At the TM level, Zr2CrTi2Mn (Cmcm, orthorhombic) (remark: doubtful: it includes the strain energy of another functional's geometry) shows an energy of mixing from Zr2CrMn3 and Zr2CrTi3 in the P63/mmc structure of -42.21 meV/atom.